Calculations on an interstitial Ru atom in α-Al2O3 (R-3c) (q = 0, S = 1, approximate S6 symmetry) with r2SCAN on HSE06 geometries (remark: the ground state is unsure) yield an integrated spin density summed over all Al sites of -0.01 electrons, an integrated spin density summed over all O sites of 0.43 electrons and an integrated spin density summed over all Ru sites of 1.58 electrons.